IrYC₂(010) surface (space group Amm2), 11.6 Å slab by r²SCAN => density of states within about 0.2 eV of the Fermi energy 0.157 states/eV per atom
NiAgSrAs₂ (space group I-4m2), neutral As on the Ag site (As_Ag), (001) biaxial strain ε = +2%, 25-atom cell, relative to the pure elements by PBE (remark: doubtful: it includes the strain energy of another functional's geometry) => defect formation energy 1.0 eV